Calculated properties

La2MnPt4Ge3 in P-4m2 was studied in r2SCAN meta-GGA, where its ρλ along the worst axis equals 58.8 ×10⁻¹⁶ Ω m². Within r2SCAN meta-GGA, Ba<sub>2</sub>SrMg in No. 123 is found to have a ρλ along the worst axis of 42.0 ×10⁻¹⁶ Ω m² and a current spin polarisation P of -1 %. Within r2SCAN meta-GGA, FeNi9Pt2 in P4/mmm is found to have a ρλ along the worst axis of 10.8 ×10⁻¹⁶ Ω m² and a current spin polarisation P of 56 %. Sc<sub>5</sub>Hf<sub>2</sub>Zr<sub>5</sub> in No. 2 was studied in r2SCAN meta-GGA, where its ρλ along the worst axis equals 26.8 ×10⁻¹⁶ Ω m². Within r2SCAN meta-GGA, HfTi2Ga2 in P4/mbm is found to have a ρλ along the worst axis of 30.9 ×10⁻¹⁶ Ω m². Sc4Co3Pd in P4/mmm was studied in r2SCAN meta-GGA, where its ρλ along the worst axis equals 15.4 ×10⁻¹⁶ Ω m² and its current spin polarisation P equals 71 %. ScZr2Zn9 in R-3m was studied in r2SCAN meta-GGA, where its ρλ along the worst axis equals 17.5 ×10⁻¹⁶ Ω m² and its current spin polarisation P equals -8 %. Within r2SCAN meta-GGA, Y<sub>2</sub>Pd<sub>4</sub>InGe<sub>3</sub> in No. 115 is found to have a ρλ along the worst axis of 15.6 ×10⁻¹⁶ Ω m². Ba3BiRh2O9 in P-3m1 was studied in r2SCAN meta-GGA, where its ρλ along the worst axis equals 152 ×10⁻¹⁶ Ω m² and its current spin polarisation P equals -97 %. Ba2Pt4CuGa3 in P-4m2 was studied in r2SCAN meta-GGA, where its ρλ along the worst axis equals 36.2 ×10⁻¹⁶ Ω m². Within r2SCAN meta-GGA, Nb<sub>4</sub>GaSb<sub>2</sub> in No. 140 is found to have a ρλ along the worst axis of 60.4 ×10⁻¹⁶ Ω m². Within r2SCAN meta-GGA, Mg<sub>2</sub>PtGe<sub>2</sub> in No. 12 is found to have a ρλ along the worst axis of 33.4 ×10⁻¹⁶ Ω m². WPd<sub>5</sub>Ag<sub>2</sub> in No. 139 was studied in r2SCAN meta-GGA, where its ρλ along the worst axis equals 19.6 ×10⁻¹⁶ Ω m². Within r2SCAN meta-GGA, Ca8Pd3Au2 in Cmmm is found to have a ρλ along the worst axis of 31.1 ×10⁻¹⁶ Ω m². Ni<sub>9</sub>ZnAs<sub>2</sub> in No. 139 was studied in r2SCAN meta-GGA, where its ρλ along the worst axis equals 35.0 ×10⁻¹⁶ Ω m². Within r2SCAN meta-GGA, AgZnAl in No. 44 is found to have a ρλ along the worst axis of 21.5 ×10⁻¹⁶ Ω m². Within r2SCAN meta-GGA, TaRu<sub>2</sub> in No. 62 is found to have a ρλ along the worst axis of 28.9 ×10⁻¹⁶ Ω m². ordered ScPtIn<sub>0.5</sub>Al<sub>1.5</sub> in No. 8 was studied in r2SCAN meta-GGA, where its ρλ along the worst axis equals 33.7 ×10⁻¹⁶ Ω m². CaGa2Bi2 in R-3m was studied in r2SCAN+rVV10, where its ρλ along the worst axis equals 183 ×10⁻¹⁶ Ω m². Within r2SCAN meta-GGA, Sc<sub>6</sub>Sb<sub>3</sub>AsSe<sub>2</sub> in No. 12 is found to have a ρλ along the worst axis of 23.3 ×10⁻¹⁶ Ω m². Within r2SCAN+rVV10, CoPtTe<sub>4</sub> in No. 12 is found to have a ρλ along the worst axis of 38.1 ×10⁻¹⁶ Ω m². RuRhPt2 in R3m was studied in r2SCAN meta-GGA, where its ρλ along the worst axis equals 7.78 ×10⁻¹⁶ Ω m². Within r2SCAN meta-GGA, NiSi (nickel monosilicide) in No. 12 is found to have a ρλ along the worst axis of 13.4 ×10⁻¹⁶ Ω m². Na<sub>3</sub>NiMn<sub>3</sub>S<sub>8</sub> in No. 166 was studied in r2SCAN meta-GGA, where its ρλ along the worst axis equals 118 ×10⁻¹⁶ Ω m² and its current spin polarisation P equals 13 %.